Computed values

BeCdSeTe (space group Pmm2) was studied in HSE (remark: doubtful: it includes the strain energy of another functional's geometry), where its energy of mixing ΔE_mix (reference states: Be₂SeTe and Cd₂SeTe, both in space group P-4m2) equals 73.65 meV atom⁻¹.